Calculated properties

1. ordered Si₂.₅Ge₀.₅C₂ (space group R3m, no. 160): r2SCAN+rVV10 density of states within about 0.2 eV of the Fermi level 0.167 states/eV per atom
2. Sr₂Cu₃InO₇ (space group Pmmm, no. 47): PBEsol density of states within about 0.4 eV of the Fermi level 0.291 states/eV per atom